Relaxed structures from a DFT study of Ge on Si's site at the Si core of the Lomer edge dislocation in SiC (F-43m)

They can include metastable forms and reference structures, such as a clean host or a free molecule. Learned potentials proposed many of the starting structures, and made any amorphous part.

The defect in the dipole's cell (C280GeSi279, charge -2), relaxed in r2SCAN:
560
Lattice="15.3561 -15.482 -1.5404 15.3562 15.482 1.5401 0 0 12.3218" pbc="T T T"
Si 15.316 -13.82 0.001
C 13.918 -12.653 0.001
C 16.971 -12.726 0.001
Si 15.751 -9.397 0.001
Si 18.829 -9.442 0.001
Si 12.74 -9.321 0.001
Si 9.729 -9.209 0.001
C 14.278 -8.266 0.001
C 17.314 -8.305 0.001
C 20.428 -8.347 -0.003
C 8.187 -8.197 0.001
C 11.271 -8.209 0.001
Si 6.65 -5.163 0
Si 9.729 -5.162 0
Si 12.74 -5.072 0
Si 15.738 -4.989 0.001
Si 18.825 -4.95 0.001
Si 21.966 -4.886 0.001
Si 25.117 -4.884 0
C 8.189 -4.18 0
C 5.179 -4.06 0.001
C 11.2 -4.061 0
C 14.169 -3.908 0.001
C 17.219 -3.861 0.001
C 20.342 -3.793 0.001
C 26.747 -3.79 0
C 23.543 -3.694 0.001
Si 7.041 -1.041 -0.001
Si 9.343 -1.041 -0.002
Si 4.178 -0.678 -0.001
Si 12.207 -0.679 -0.002
Si 1.126 -0.583 0.001
Si 15.255 -0.585 0
Si 18.357 -0.521 0.001
Si 28.732 -0.517 0
Si 21.549 -0.373 0.001
Si 25.534 -0.37 0
C 15.069 -14.905 1.541
Si 14.075 -11.565 1.541
Si 17.123 -11.631 1.542
C 18.751 -10.561 1.542
C 15.663 -10.49 1.542
C 12.677 -10.376 1.541
Si 8.188 -7.185 1.541
Si 11.275 -7.187 1.541
Si 14.291 -7.195 1.541
Si 17.328 -7.19 1.542
Si 20.435 -7.197 1.542
Si 23.543 -7.204 1.541
C 6.641 -6.178 1.541
C 9.735 -6.178 1.541
C 12.779 -6.12 1.541
C 15.79 -6.084 1.542
C 18.868 -6.075 1.542
C 21.989 -6.037 1.541
Si 8.191 -3.176 1.54
Si 5.252 -3.017 1.54
Si 11.13 -3.016 1.54
Si 14.047 -2.82 1.541
Si 17.1 -2.756 1.542
Si 20.256 -2.665 1.542
Si 26.829 -2.666 1.54
Si 23.539 -2.536 1.541
C 6.774 -2.051 1.54
C 9.606 -2.052 1.539
C 3.931 -1.759 1.541
C 12.451 -1.76 1.54
C 15.471 -1.672 1.541
C 18.566 -1.614 1.541
C 28.527 -1.611 1.54
C 21.776 -1.483 1.542
C 25.314 -1.481 1.541
Si 6.241 1.426 1.532
Si 10.144 1.424 1.531
Si 3.052 1.597 1.541
Si 13.328 1.597 1.539
Si 16.414 1.661 1.54
Si 19.433 1.756 1.541
Si 27.651 1.757 1.541
Si 22.252 2.081 1.542
Si 24.831 2.082 1.541
C 8.186 2.35 1.483
C 4.786 2.653 1.542
C 11.592 2.655 1.538
C 14.762 2.758 1.539
C 17.814 2.83 1.54
C 20.7 3.046 1.541
C 26.386 3.047 1.54
C 23.543 3.32 1.541
Si 6.614 5.956 1.536
Si 9.762 5.955 1.534
Si 12.902 6.039 1.538
Si 15.98 6.083 1.54
Si 18.99 6.16 1.541
Si 22 6.272 1.541
C 8.188 7.111 1.54
C 11.304 7.137 1.535
C 14.417 7.18 1.539
C 17.454 7.217 1.54
C 20.46 7.273 1.541
Si 18.995 10.409 1.541
Si 12.907 10.533 1.539
Si 15.997 10.492 1.54
C 14.516 11.623 1.54
C 17.567 11.576 1.541
Si 15.316 -13.82 3.081
C 13.918 -12.653 3.081
C 16.971 -12.726 3.082
Si 15.751 -9.397 3.082
Si 18.829 -9.442 3.083
Si 12.74 -9.321 3.081
Si 9.729 -9.209 3.081
C 14.278 -8.266 3.081
C 17.314 -8.305 3.082
C 20.428 -8.347 3.086
C 8.187 -8.197 3.081
C 11.271 -8.209 3.081
Si 6.65 -5.162 3.081
Si 9.729 -5.162 3.081
Si 12.74 -5.071 3.081
Si 15.738 -4.989 3.082
Si 18.825 -4.95 3.083
Si 21.966 -4.886 3.082
Si 25.117 -4.884 3.081
C 8.189 -4.179 3.081
C 5.179 -4.06 3.081
C 11.2 -4.06 3.081
C 14.169 -3.908 3.081
C 17.219 -3.861 3.082
C 20.342 -3.793 3.082
C 26.747 -3.79 3.08
C 23.543 -3.694 3.081
Si 7.042 -1.042 3.081
Si 9.341 -1.041 3.08
Si 4.181 -0.677 3.081
Si 12.204 -0.677 3.08
Si 1.126 -0.583 3.081
Si 15.255 -0.585 3.081
Si 18.357 -0.521 3.082
Si 28.732 -0.517 3.081
Si 21.549 -0.373 3.082
Si 25.534 -0.37 3.081
C 5.902 0.374 3.082
C 10.479 0.374 3.079
C 2.801 0.514 3.082
C 13.579 0.515 3.079
C 16.666 0.576 3.08
C 19.76 0.673 3.081
C 27.329 0.675 3.081
C 22.723 1.066 3.082
C 24.363 1.067 3.081
Ge 8.189 3.58 3.08
Si 4.899 3.766 3.082
Si 11.48 3.767 3.079
Si 14.61 3.85 3.079
Si 17.654 3.914 3.08
Si 20.606 4.095 3.082
Si 26.478 4.098 3.081
Si 23.542 4.284 3.081
C 6.54 4.826 3.081
C 9.835 4.827 3.079
C 12.98 4.923 3.079
C 16.068 4.994 3.079
C 19.053 5.106 3.081
C 22.012 5.267 3.081
C 25.073 5.267 3.081
Si 11.296 8.284 3.08
Si 14.403 8.29 3.08
Si 17.442 8.285 3.081
Si 20.457 8.293 3.081
C 9.743 9.446 3.08
C 12.864 9.41 3.08
C 15.943 9.401 3.08
C 18.953 9.363 3.081
Si 14.634 12.725 3.08
Si 17.69 12.661 3.081
C 16.267 13.812 3.081
C 15.068 -14.905 4.622
Si 14.076 -11.565 4.622
Si 17.127 -11.631 4.622
C 18.762 -10.562 4.622
C 15.666 -10.491 4.622
C 12.678 -10.376 4.621
Si 8.188 -7.185 4.621
Si 11.275 -7.188 4.621
Si 14.291 -7.195 4.622
Si 17.329 -7.19 4.623
Si 20.435 -7.197 4.624
Si 23.543 -7.204 4.622
C 6.641 -6.178 4.621
C 9.735 -6.178 4.621
C 12.78 -6.12 4.621
C 15.79 -6.084 4.622
C 18.868 -6.075 4.624
C 21.989 -6.037 4.622
Si 8.191 -3.176 4.622
Si 5.252 -3.017 4.622
Si 11.13 -3.016 4.621
Si 14.047 -2.82 4.622
Si 17.1 -2.756 4.622
Si 20.256 -2.665 4.623
Si 26.829 -2.666 4.621
Si 23.539 -2.536 4.622
C 6.774 -2.051 4.622
C 9.606 -2.052 4.621
C 3.931 -1.759 4.622
C 12.451 -1.76 4.621
C 15.471 -1.672 4.621
C 18.566 -1.614 4.622
C 28.527 -1.611 4.621
C 21.776 -1.483 4.622
C 25.314 -1.481 4.621
Si 6.241 1.426 4.63
Si 10.143 1.425 4.628
Si 3.052 1.597 4.622
Si 13.328 1.597 4.619
Si 16.414 1.661 4.621
Si 19.433 1.756 4.621
Si 27.651 1.757 4.621
Si 22.252 2.081 4.622
Si 24.831 2.082 4.621
C 4.786 2.653 4.622
C 11.592 2.655 4.618
C 14.762 2.758 4.619
C 17.814 2.83 4.62
C 20.7 3.046 4.622
C 26.386 3.047 4.621
C 23.543 3.32 4.621
Si 6.614 5.956 4.627
Si 9.762 5.955 4.625
Si 12.902 6.039 4.62
Si 15.98 6.083 4.62
Si 18.99 6.16 4.621
Si 22 6.272 4.622
C 8.188 7.111 4.621
C 11.304 7.137 4.624
C 14.417 7.18 4.62
C 17.454 7.218 4.621
C 20.46 7.273 4.622
Si 18.995 10.41 4.621
Si 12.907 10.533 4.621
Si 15.997 10.493 4.621
C 14.516 11.623 4.621
C 17.567 11.576 4.621
C 8.188 2.35 4.677
Si 15.316 -13.82 6.162
C 13.918 -12.652 6.162
C 16.971 -12.726 6.162
Si 15.752 -9.397 6.162
Si 18.833 -9.443 6.162
Si 12.74 -9.321 6.161
Si 9.729 -9.209 6.161
C 20.434 -8.355 6.162
C 14.279 -8.266 6.162
C 17.317 -8.306 6.162
C 8.187 -8.197 6.162
C 11.271 -8.21 6.161
Si 6.65 -5.163 6.162
Si 9.729 -5.162 6.161
Si 12.741 -5.072 6.161
Si 15.739 -4.989 6.162
Si 18.825 -4.951 6.163
Si 21.966 -4.886 6.163
Si 25.117 -4.885 6.161
C 8.189 -4.18 6.162
C 5.179 -4.06 6.162
C 11.2 -4.061 6.161
C 14.169 -3.908 6.162
C 17.219 -3.861 6.163
C 20.342 -3.793 6.163
C 26.746 -3.79 6.161
C 23.543 -3.694 6.162
Si 7.041 -1.041 6.163
Si 9.342 -1.041 6.162
Si 4.178 -0.678 6.164
Si 12.206 -0.679 6.162
Si 1.126 -0.583 6.162
Si 15.255 -0.585 6.161
Si 18.357 -0.521 6.162
Si 28.732 -0.517 6.161
Si 21.549 -0.373 6.162
Si 25.534 -0.37 6.161
C 5.893 0.369 6.167
C 10.487 0.369 6.164
C 2.8 0.514 6.162
C 13.581 0.515 6.159
C 16.666 0.576 6.161
C 19.76 0.673 6.161
C 27.329 0.675 6.162
C 22.723 1.066 6.162
C 24.362 1.067 6.161
Si 8.189 3.572 6.173
Si 4.911 3.762 6.162
Si 11.467 3.763 6.159
Si 14.605 3.85 6.159
Si 17.653 3.914 6.161
Si 20.605 4.095 6.162
Si 26.479 4.098 6.161
Si 23.542 4.284 6.162
C 6.597 4.78 6.16
C 9.777 4.78 6.158
C 12.969 4.922 6.159
C 16.064 4.993 6.16
C 19.051 5.106 6.161
C 22.012 5.267 6.162
C 25.073 5.267 6.161
Si 11.296 8.284 6.162
Si 14.403 8.291 6.16
Si 17.441 8.285 6.161
Si 20.457 8.293 6.162
C 9.743 9.446 6.161
C 12.864 9.41 6.162
C 15.943 9.401 6.161
C 18.953 9.363 6.161
Si 14.634 12.725 6.161
Si 17.69 12.661 6.161
C 16.267 13.812 6.161
C 15.069 -14.905 7.702
Si 14.077 -11.565 7.702
Si 17.127 -11.631 7.702
C 18.762 -10.562 7.703
C 15.666 -10.49 7.702
C 12.678 -10.376 7.702
Si 8.188 -7.185 7.702
Si 11.275 -7.188 7.702
Si 14.292 -7.196 7.702
Si 17.33 -7.191 7.703
Si 20.438 -7.201 7.703
Si 23.543 -7.205 7.702
C 6.64 -6.178 7.702
C 9.736 -6.179 7.701
C 12.78 -6.12 7.702
C 15.791 -6.084 7.702
C 18.87 -6.077 7.703
C 21.989 -6.038 7.702
Si 8.191 -3.177 7.702
Si 5.251 -3.017 7.702
Si 11.13 -3.017 7.702
Si 14.048 -2.821 7.702
Si 17.1 -2.756 7.703
Si 20.256 -2.665 7.703
Si 26.829 -2.666 7.701
Si 23.539 -2.536 7.702
C 6.774 -2.052 7.702
C 9.606 -2.052 7.702
C 3.93 -1.761 7.703
C 12.452 -1.762 7.702
C 15.471 -1.672 7.702
C 18.566 -1.614 7.702
C 28.527 -1.611 7.701
C 21.776 -1.483 7.702
C 25.314 -1.48 7.702
Si 6.237 1.434 7.704
Si 10.148 1.432 7.702
Si 3.051 1.598 7.702
Si 13.329 1.597 7.7
Si 16.414 1.661 7.701
Si 19.433 1.756 7.702
Si 27.651 1.758 7.702
Si 22.251 2.081 7.703
Si 24.831 2.083 7.702
C 8.186 2.407 7.709
C 4.781 2.653 7.703
C 11.597 2.655 7.699
C 14.762 2.759 7.7
C 17.813 2.83 7.7
C 20.699 3.046 7.702
C 26.386 3.047 7.701
C 23.542 3.32 7.702
Si 6.624 5.943 7.702
Si 9.751 5.942 7.701
Si 12.899 6.038 7.7
Si 15.978 6.083 7.7
Si 18.99 6.16 7.702
Si 22 6.272 7.702
C 8.188 7.109 7.701
C 11.298 7.129 7.7
C 14.415 7.178 7.7
C 17.452 7.217 7.701
C 20.459 7.273 7.702
Si 18.995 10.409 7.702
Si 12.907 10.532 7.701
Si 15.996 10.492 7.701
C 14.516 11.623 7.702
C 17.567 11.575 7.702
Si 15.316 -13.82 9.242
C 13.918 -12.652 9.242
C 16.971 -12.726 9.243
Si 15.752 -9.397 9.243
Si 18.833 -9.443 9.243
Si 12.74 -9.321 9.242
Si 9.729 -9.209 9.242
C 20.434 -8.355 9.243
C 14.279 -8.266 9.242
C 17.317 -8.306 9.243
C 8.187 -8.197 9.242
C 11.271 -8.21 9.242
Si 6.649 -5.163 9.242
Si 9.729 -5.163 9.242
Si 12.741 -5.072 9.242
Si 15.739 -4.99 9.242
Si 18.825 -4.951 9.242
Si 21.966 -4.886 9.242
Si 25.117 -4.885 9.241
C 8.189 -4.181 9.242
C 5.178 -4.061 9.242
C 11.2 -4.061 9.241
C 14.169 -3.909 9.242
C 17.219 -3.861 9.242
C 20.342 -3.793 9.243
C 26.746 -3.79 9.241
C 23.543 -3.694 9.242
Si 7.041 -1.04 9.242
Si 9.342 -1.04 9.241
Si 4.178 -0.678 9.242
Si 12.206 -0.678 9.241
Si 1.126 -0.583 9.242
Si 15.255 -0.585 9.242
Si 18.357 -0.521 9.243
Si 28.732 -0.517 9.242
Si 21.549 -0.373 9.243
Si 25.534 -0.37 9.242
C 5.897 0.373 9.242
C 10.484 0.373 9.24
C 2.8 0.514 9.243
C 13.581 0.515 9.24
C 16.666 0.576 9.241
C 19.76 0.673 9.242
C 27.329 0.675 9.242
C 22.723 1.066 9.243
C 24.362 1.067 9.242
Si 8.188 3.579 9.241
Si 4.911 3.762 9.243
Si 11.467 3.763 9.24
Si 14.605 3.85 9.24
Si 17.652 3.914 9.241
Si 20.605 4.096 9.242
Si 26.479 4.098 9.242
Si 23.542 4.284 9.242
C 6.596 4.782 9.242
C 9.777 4.781 9.24
C 12.969 4.922 9.239
C 16.064 4.994 9.24
C 19.051 5.106 9.242
C 22.012 5.267 9.242
C 25.073 5.267 9.242
Si 11.293 8.28 9.241
Si 14.402 8.29 9.241
Si 17.441 8.285 9.242
Si 20.457 8.293 9.242
C 9.742 9.445 9.241
C 12.862 9.408 9.241
C 15.942 9.4 9.241
C 18.953 9.363 9.242
Si 14.634 12.725 9.241
Si 17.69 12.66 9.242
C 16.267 13.812 9.242
C 15.068 -14.905 10.782
Si 14.076 -11.565 10.782
Si 17.127 -11.631 10.783
C 18.762 -10.562 10.784
C 15.666 -10.491 10.783
C 12.678 -10.376 10.782
Si 8.188 -7.185 10.782
Si 11.275 -7.188 10.782
Si 14.291 -7.196 10.782
Si 17.329 -7.19 10.783
Si 20.435 -7.197 10.781
Si 23.543 -7.204 10.781
C 6.641 -6.178 10.782
C 9.736 -6.179 10.782
C 12.78 -6.12 10.782
C 15.79 -6.084 10.783
C 18.868 -6.075 10.782
C 21.989 -6.037 10.782
Si 8.191 -3.177 10.781
Si 5.252 -3.017 10.782
Si 11.131 -3.017 10.781
Si 14.048 -2.821 10.782
Si 17.1 -2.756 10.783
Si 20.256 -2.665 10.783
Si 26.829 -2.666 10.781
Si 23.539 -2.536 10.782
C 6.774 -2.052 10.781
C 9.606 -2.053 10.78
C 3.93 -1.761 10.782
C 12.452 -1.762 10.781
C 15.471 -1.672 10.782
C 18.566 -1.614 10.783
C 28.527 -1.611 10.782
C 21.776 -1.483 10.783
C 25.314 -1.48 10.782
Si 6.237 1.434 10.78
Si 10.148 1.432 10.779
Si 3.051 1.598 10.783
Si 13.329 1.597 10.78
Si 16.414 1.661 10.782
Si 19.433 1.756 10.782
Si 27.651 1.758 10.782
Si 22.251 2.081 10.783
Si 24.831 2.083 10.782
C 8.186 2.407 10.773
C 4.781 2.653 10.783
C 11.597 2.655 10.779
C 14.762 2.759 10.78
C 17.813 2.83 10.781
C 20.699 3.046 10.783
C 26.386 3.047 10.782
C 23.542 3.32 10.782
Si 6.624 5.943 10.783
Si 9.751 5.942 10.781
Si 12.899 6.038 10.78
Si 15.978 6.083 10.781
Si 18.99 6.16 10.782
Si 22 6.272 10.782
C 8.188 7.109 10.782
C 11.298 7.129 10.781
C 14.415 7.178 10.781
C 17.452 7.217 10.782
C 20.459 7.273 10.782
Si 18.995 10.409 10.782
Si 12.907 10.532 10.78
Si 15.996 10.492 10.781
C 14.516 11.623 10.781
C 17.566 11.575 10.782
C 5.893 0.369 12.319
C 10.488 0.369 12.316
C 2.8 0.514 12.323
C 13.581 0.515 12.32
C 16.666 0.576 12.321
C 19.76 0.673 12.322
C 27.329 0.675 12.323
C 22.723 1.066 12.323
C 24.362 1.067 12.322
Si 8.189 3.572 12.309
Si 4.912 3.762 12.324
Si 11.467 3.763 12.32
Si 14.605 3.85 12.321
Si 17.653 3.914 12.322
Si 20.605 4.095 12.323
Si 26.479 4.098 12.322
Si 23.542 4.284 12.323
C 6.597 4.78 12.324
C 9.777 4.78 12.322
C 12.969 4.922 12.32
C 16.064 4.993 12.321
C 19.051 5.106 12.322
C 22.012 5.267 12.323
C 25.073 5.267 12.322
Si 11.296 8.284 12.319
Si 14.403 8.29 12.321
Si 17.441 8.285 12.322
Si 20.457 8.293 12.323
C 9.743 9.446 12.321
C 12.864 9.41 12.32
C 15.943 9.4 12.322
C 18.953 9.363 12.322
Si 14.634 12.725 12.322
Si 17.69 12.66 12.322
C 16.267 13.812 12.322
